DFT results

With r²SCAN, we obtain for AlFe2B2 MAB phase a real relative permittivity (n² − k²) at 633 nm of 8.5 and an ε2 at 633 nm of 16.

Calculations on Sr2PdPt3Zn4 (space group P-4m2) with r²SCAN yield a real relative permittivity (n² − k²) at 633 nm of -9.1 and an ε2 at 633 nm of 20.

Calculations on tetragonal ZnIr5Mg2P2 (space group No. 127) with r²SCAN yield a real relative permittivity (n² − k²) at 633 nm of -0.96 and an ε2 at 633 nm of 15.

With r²SCAN, we obtain for hexagonal PbPdLa (space group No. 189) a real relative permittivity (n² − k²) at 633 nm of 0.17 and an ε2 at 633 nm of 20.

Calculations on tetragonal GaVNi2 (space group No. 123) with r²SCAN yield a real relative permittivity (n² − k²) at 633 nm of 3.3 and an ε2 at 633 nm of 21.

Calculations on tetragonal Pt5YGe (space group No. 123) with r²SCAN yield a real relative permittivity (n² − k²) at 633 nm of 10 and an ε2 at 633 nm of 32.

With r²SCAN, we obtain for Y3Zn4Al2 (space group C2/m) a real relative permittivity (n² − k²) at 633 nm of -5.3 and an ε2 at 633 nm of 11.

Calculations on ScGa4 (space group Imma) with r²SCAN yield a real relative permittivity (n² − k²) at 633 nm of -19 and an ε2 at 633 nm of 39.